Simulation summary

With r²SCAN+rVV10, we obtain for the reaction Zr* + 4 F* + 3 H2(g) → Zr vacancy + ZrH3F(g) + 3 HF(g) at a top Zr atom (originally bonded to 6 F) on ZrF4 in the amorphous phase (1.39 nm^2 surface supercell) (remark: this method missed its lab check on which materials etch; one site of one small amorphous model) an overall reaction energy per atom removed of 10.08 eV. Calculations on the reaction Cu* + HCl(g) + pyridine(g) → Cu vacancy holding 1 H + CuCl(py)(g) (py = pyridine) at a top Cu atom (originally bonded to 1 O) on bare Cu2O(111) (1.24 nm² cell) with HSE06-D3(BJ)//r²SCAN+rVV10 (remark: not checked against measurements; its electronic state is in doubt) yield an overall reaction energy per atom removed of 0.33 eV. With ωB97M-V//r²SCAN+rVV10, we obtain for the etch reaction InF3(s) + 2 CH3CN(g) → InF3(CH3CN)2(g) of bulk InF3 in R-3c (remark: only r2SCAN+rVV10 has a lab check's verdict) an overall reaction energy per atom removed of 1.73 eV. With r²SCAN+rVV10, we obtain for the reaction Hf* + 4 F* + H2(g) → Hf vacancy + HfHF3(g) + HF(g) at a top Hf atom (originally bonded to 6 F; already out on the surface, 6.3 Å from its lattice site) on fluorinated m-HfO2(-111), F areal density 18.3 × 10¹⁴ cm⁻² (1.31 nm² supercell with the surface rebuilt) (remark: this method missed its lab check on which materials etch; the surface has many rebuilt forms, and lower ones may exist; the surface is metastable, as it has a lower form) an overall reaction energy per atom removed of 4.75 eV. Calculations on the reaction Al* + 3 F* + NH3(g) → Al vacancy + AlF2(NH2)(g) + HF(g) at a top Al atom (originally bonded to 6 F) on α-AlF3(01-12) at the hexacoordinated surface site (1.92 nm^2 surface supercell) with rev-vdW-DF2//r²SCAN+rVV10 (remark: r2SCAN+rVV10 missed its lab check on which materials etch) yield an overall reaction energy per atom removed of 5.64 eV. Calculations on the etch reaction LaF3(s) + 3 Hacnac(g) → La(acnac)3(g) + 3 HF(g) (acnac = 4-iminopent-2-en-2-olate) of LaF3 (bulk) in P-3c1 with ωB97M-V//r²SCAN+rVV10 (remark: only r2SCAN+rVV10 has a lab check's verdict) yield an overall reaction energy per atom removed of 4.96 eV. Calculations on the etch reaction MgF2(s) + CH3CN(g) → MgF2(CH3CN)(g) of MgF2 (bulk) in P42/mnm with HSE06-D3(BJ)//r²SCAN+rVV10 (remark: only r2SCAN+rVV10 has a lab check's verdict) yield an overall reaction energy per atom removed of 3.17 eV. With ωB97M-V//r²SCAN+rVV10, we obtain for the reaction Sc* + 3 F* + 2 H2O(g) → Sc vacancy + ScF(OH)2(g) + 2 HF(g) at a top Sc atom (originally bonded to 5 F) on ScF3(100) at its fivefold site (1.62 nm^2 surface supercell) (remark: r2SCAN+rVV10 missed its lab check on which materials etch; includes a rearrangement of the surface; the vacancy's form may be peculiar to r2SCAN+rVV10) an overall reaction energy per atom removed of 6.60 eV. Calculations on the reaction Ca* + 2 F* + 2 Ga(NMe2)3(g) → Ca vacancy + Ca(NMe2)2(g) + 2 GaF(NMe2)2(g) at a top Ca atom (originally bonded to 7 F) on CaF2 surface with (111) orientation (1.52 nm^2 surface supercell) with RPBE//r²SCAN+rVV10 (remark: r2SCAN+rVV10 missed its lab check on which materials etch) yield an overall reaction energy per atom removed of 6.28 eV. With RPBE//r²SCAN+rVV10, we obtain for the reaction Al* + 3 F* + 3 H(Me2amd)(g) → Al vacancy + Al(Me2amd)3(g) + 3 HF(g) (Me2amd = N,N'-dimethylacetamidinate) at a top Al atom (originally bonded to 3 F and 3 O) on fluorinated α-Al2O3(0001) with 10.2×10¹⁴ F/cm² (1.37 nm² supercell with the surface rebuilt) (remark: r2SCAN+rVV10 missed its lab check on which materials etch; the surface has many rebuilt forms, and lower ones may exist) an overall reaction energy per atom removed of 4.33 eV. With RPBE//r²SCAN+rVV10, we obtain for the reaction Sn* + 4 F* + 3 HNMe2(g) → Sn vacancy + SnF(NMe2)3(g) + 3 HF(g) at a top Sn atom (originally bonded to 6 F) on SnF4 surface with (001) orientation (1.65 nm^2 surface supercell) (remark: r2SCAN+rVV10 missed its lab check on which materials etch) an overall reaction energy per atom removed of 3.38 eV. Calculations on the reaction Pd* + 2 Cl* + CH3CN(g) → Pd vacancy + PdCl2(CH3CN)(g) at a top Pd atom (originally bonded to 4 Cl) on α-PdCl2(110) (1.55 nm² cell) with rev-vdW-DF2//r²SCAN+rVV10 (remark: not checked against measurements) yield an overall reaction energy per atom removed of 3.28 eV. Calculations on the etch reaction CdF2(s) + 2 CH3OH(g) → Cd(OCH3)2(g) + 2 HF(g) of CdF2 (bulk) in Fm-3m with rev-vdW-DF2//r²SCAN+rVV10 (remark: only r2SCAN+rVV10 has a lab check's verdict) yield an overall reaction energy per atom removed of 3.28 eV. With r²SCAN+rVV10, we obtain for the reaction Ga* + 3 F* + CH3OH(g) → GaF2(OCH3)(g) + HF(g) at the added Ga atom (originally bonded to 6 F) on GaF3(01-12) slab with one more GaF3 unit (2.01 nm^2 surface supercell) (remark: this method missed its lab check on which materials etch) an overall reaction energy per atom removed of 3.20 eV. Calculations on the reaction Hf* + 4 Cl* + NH3(g) → Hf vacancy + HfCl3(NH2)(g) + HCl(g) at a top Hf atom (originally bonded to 4 O and 3 Cl) on Cl-terminated (-111) surface of monoclinic HfO2 with 9.2 Cl atoms per nm² (1.31 nm^2 surface supercell) with ωB97M-V//r²SCAN+rVV10 (remark: r2SCAN+rVV10 missed its lab check on which materials etch; includes the strain of a crowded layer; may include a rearrangement of the surface) yield an overall reaction energy per atom removed of 2.64 eV. With rev-vdW-DF2//r²SCAN+rVV10, we obtain for the reaction Ni* + 2 F* + 2 SiH4(g) → Ni vacancy + NiH2(g) + 2 SiH3F(g) at a top Ni atom (originally bonded to 5 F) on NiF2 surface with (110) orientation (1.20 nm^2 surface supercell) (remark: r2SCAN+rVV10 missed its lab check on which materials etch; another spin state is close in energy; its electronic state is in doubt) an overall reaction energy per atom removed of 3.78 eV. With r²SCAN+rVV10, we obtain for the reaction Fe* + 3 HCOOH(g) → Fe vacancy holding 3 H + Fe(HCOO)3(g) at a top Fe atom (originally bonded to 5 O) on Fe2O3(01-12) (α phase, bare surface) (1.35 nm^2 surface supercell) (remark: this method missed its lab check on which materials etch; the last uptake includes an O atom's return to its site) an overall reaction energy per atom removed of -0.77 eV. With rev-vdW-DF2//r²SCAN+rVV10, we obtain for the etch reaction NiO(s) + 2 HCl(g) + NH3(g) → NiCl2(NH3)(g) + H2O(g) of NiO (bulk) in Fm-3m (remark: only r2SCAN+rVV10 has a lab check's verdict) an overall reaction energy per atom removed of -0.54 eV. Calculations on the etch reaction Fe(s) + 2 HCl(g) + 2 NH3(g) → FeCl2(NH3)2(g) + H2(g) of bulk Fe in Im-3m with RPBE//r²SCAN+rVV10 (remark: only r2SCAN+rVV10 has a lab check's verdict) yield an overall reaction energy per atom removed of -1.00 eV. Calculations on the reaction Hf* + 4 F* + 4 Zn(C2H5)2(g) → Hf(C2H5)4(g) + 4 ZnF(C2H5)(g) at the added Hf atom (originally bonded to 6 F) on HfF4(100) slab with one more HfF4 unit (1.52 nm^2 surface supercell) with ωB97M-V//r²SCAN+rVV10 (remark: r2SCAN+rVV10 missed its lab check on which materials etch) yield an overall reaction energy per atom removed of 7.06 eV. With rev-vdW-DF2//r²SCAN+rVV10, we obtain for the etch reaction PbF2(s) + 2 pyridine(g) → PbF2(py)2(g) (py = pyridine) of PbF2 (bulk) in Fm-3m (remark: only r2SCAN+rVV10 has a lab check's verdict) an overall reaction energy per atom removed of 0.86 eV. Calculations on the reaction Rh* + 3 Hacac(g) → Rh(acac)3(g) + 1.5 H2(g) at the added Rh atom (originally bonded to 3 Rh) on Rh(111) with an adatom (1.55 nm^2 surface supercell) with r²SCAN+rVV10 (remark: not checked against measurements; r2SCAN+rVV10's magnetism here may be an artefact) yield an overall reaction energy per atom removed of -1.01 eV. With RPBE//r²SCAN+rVV10, we obtain for the reaction Mg* + 2 HCl(g) + 2 PEt3(g) → Mg vacancy holding 2 H + MgCl2(PEt3)2(g) at a top Mg atom (originally bonded to 5 O) on bare MgO(100) surface (1.41 nm^2 surface supercell) (remark: not checked against measurements) an overall reaction energy per atom removed of -0.66 eV. Calculations on the reaction Y* + 3 CH3COOH(g) → Y vacancy holding 3 H + Y(CH3COO)3(g) at a top Y atom (originally bonded to 5 O) on clean Y2O3(111), bixbyite (D5_3) structure (1.94 nm^2 surface supercell) with rev-vdW-DF2//r²SCAN+rVV10 (remark: r2SCAN+rVV10 missed its lab check on which materials etch) yield an overall reaction energy per atom removed of -0.90 eV.